Calculations on EuTaWB6 (Imm2) with DFT-r2SCAN (remark: the magnetic order is undecided) yield a net magnetic moment of 0.00 μB per atom.

With DFT-r2SCAN, we obtain for LaRuPH (P4/nmm) a density of 6.87 g/cm³, a cohesive energy of 5.08 eV/atom and a states at Fermi level of 0.44 per eV per atom.